PET-OMat-S (machine-learned potential) predicts that NiV2 (Fm-3m) has a lowest q = 0 optical phonon frequency ν_opt (minus sign if imaginary) of 216.4 cm^-1.